Simulation summary

1. CH3-covered Ir(111), 1.03 nm² surface supercell: r2SCAN+rVV10//rev-vdW-DF2 (remark: a forced packing, past saturation) mean adsorption energy per adsorbate (negative if bound) (11.6 per nm²) -1.50 eV
2. C6H6-covered Mo(110), 1.12 nm² surface supercell: rev-vdW-DF2 (remark: not checked against measurements; a forced packing, past saturation) mean adsorption energy per adsorbate (negative if bound) (3.6 per nm²) -1.44 eV
3. NO-covered Ni(111), 0.85 nm² surface supercell: rev-vdW-DF2 (remark: not checked against measurements) mean adsorption energy per adsorbate (negative if bound) (14.2 per nm²) -2.16 eV, mean adsorption energy per adsorbate (negative if bound) (15.3 per nm²) -2.06 eV
4. layer of adsorbed C6H6 on Si/Ti-terminated C54-phase TiSi2(131) (lattice parameters a < b < c), 1.11 nm² surface supercell: RPBE//rev-vdW-DF2 (remark: not checked against measurements; a forced packing, past saturation) mean adsorption energy per adsorbate (negative if bound) (3.6 per nm²) 0.57 eV
5. NO(ads) on CoSi2(110), mixed Co–Si termination, 1.21 nm² surface supercell: optB88-vdW//rev-vdW-DF2 (remark: not checked against measurements; the surface itself rearranges) mean adsorption energy per adsorbate (negative if bound) (10.7 per nm²) -1.97 eV, mean adsorption energy per adsorbate (negative if bound) (11.5 per nm²) -1.81 eV
6. cod adlayer on Rh(111), 1.57 nm² cell, cod: 1,5-cyclooctadiene: rev-vdW-DF2 (remark: not checked against measurements) mean adsorption energy per adsorbate (negative if bound) (0.6 per nm²) -2.14 eV, mean adsorption energy per adsorbate (negative if bound) (1.3 per nm²) -2.02 eV, mean adsorption energy per adsorbate (negative if bound) (1.9 per nm²) -1.95 eV, mean adsorption energy per adsorbate (negative if bound) (2.5 per nm²) -1.71 eV, mean adsorption energy per adsorbate (negative if bound) (3.2 per nm²) -1.60 eV
7. adlayer of tmeda on Co(0001), 1.33 nm² cell, tmeda: tetramethylethylenediamine: rev-vdW-DF2 (remark: not checked against measurements) mean adsorption energy per adsorbate (negative if bound) (0.8 per nm²) -1.53 eV, mean adsorption energy per adsorbate (negative if bound) (1.5 per nm²) -1.32 eV, mean adsorption energy per adsorbate (negative if bound) (2.3 per nm²) -1.08 eV, mean adsorption energy per adsorbate (negative if bound) (3.0 per nm²) -0.92 eV
8. PtSi(011) (Si termination, axes b < a < c) with a CO adlayer, 1.58 nm² surface supercell: optB88-vdW//rev-vdW-DF2 (remark: not checked against measurements) mean adsorption energy per adsorbate (negative if bound) (0.6 per nm²) -0.61 eV, mean adsorption energy per adsorbate (negative if bound) (2.5 per nm²) -0.61 eV, mean adsorption energy per adsorbate (negative if bound) (5.1 per nm²) -0.60 eV
9. IrSi(011) (Si termination, axes b < a < c) with a CH3 adlayer, 1.57 nm² surface supercell: RPBE//rev-vdW-DF2 (remark: not checked against measurements) mean adsorption energy per adsorbate (negative if bound) (10.2 per nm²) -1.48 eV
10. N(CH3)3-covered W(110), 1.14 nm² surface supercell: optB88-vdW//rev-vdW-DF2 mean adsorption energy per adsorbate (negative if bound) (0.9 per nm²) -1.28 eV, mean adsorption energy per adsorbate (negative if bound) (1.8 per nm²) -1.20 eV, mean adsorption energy per adsorbate (negative if bound) (2.6 per nm²) -1.05 eV, mean adsorption energy per adsorbate (negative if bound) (3.5 per nm²) -0.92 eV
11. adsorbed NO on the Ni-terminated (100) surface of δ-Ni2Si (axis setting b < a < c), 1.05 nm² surface supercell: r2SCAN+rVV10//rev-vdW-DF2 (remark: not checked against measurements) mean adsorption energy per adsorbate (negative if bound) (1.0 per nm²) -2.19 eV, mean adsorption energy per adsorbate (negative if bound) (3.8 per nm²) -2.24 eV, mean adsorption energy per adsorbate (negative if bound) (4.8 per nm²) -2.10 eV, mean adsorption energy per adsorbate (negative if bound) (5.7 per nm²) -1.99 eV, mean adsorption energy per adsorbate (negative if bound) (7.6 per nm²) -1.86 eV, mean adsorption energy per adsorbate (negative if bound) (9.6 per nm²) -1.73 eV
12. CH3* adlayer on hexagonal MoSi2(10-11) (Si termination), 1.07 nm² surface supercell: RPBE//rev-vdW-DF2 (remark: not checked against measurements; lies above a mixture of thinner and denser layers in rev-vdW-DF2) mean adsorption energy per adsorbate (negative if bound) (7.5 per nm²) -1.66 eV
13. an adlayer of chd on Ru(10-15), 1.69 nm² cell, chd: 1,3-cyclohexadiene: r2SCAN+rVV10//rev-vdW-DF2 (remark: not checked against measurements) mean adsorption energy per adsorbate (negative if bound) (0.6 per nm²) -3.44 eV, mean adsorption energy per adsorbate (negative if bound) (1.2 per nm²) -3.34 eV, mean adsorption energy per adsorbate (negative if bound) (1.8 per nm²) -3.22 eV, mean adsorption energy per adsorbate (negative if bound) (2.4 per nm²) -3.07 eV, mean adsorption energy per adsorbate (negative if bound) (3.0 per nm²) -2.57 eV
14. NH3(ads) on RhAl(110), mixed Al–Rh termination, 1.01 nm² surface supercell: optB88-vdW//rev-vdW-DF2 (remark: not checked against measurements; at best metastable in rev-vdW-DF2) mean adsorption energy per adsorbate (negative if bound) (5.9 per nm²) -0.52 eV
15. N(CH3)3 adlayer on Al-terminated RuAl(100), 1.07 nm² surface supercell: optB88-vdW//rev-vdW-DF2 (remark: not checked against measurements) mean adsorption energy per adsorbate (negative if bound) (0.9 per nm²) -1.05 eV, mean adsorption energy per adsorbate (negative if bound) (1.9 per nm²) -1.01 eV, mean adsorption energy per adsorbate (negative if bound) (2.8 per nm²) -0.99 eV
16. NO adlayer on Si-terminated NbSi2(10-12), 1.53 nm² surface supercell: rev-vdW-DF2 (remark: not checked against measurements; the surface itself rearranges) mean adsorption energy per adsorbate (negative if bound) (3.9 per nm²) -2.56 eV, mean adsorption energy per adsorbate (negative if bound) (5.2 per nm²) -2.54 eV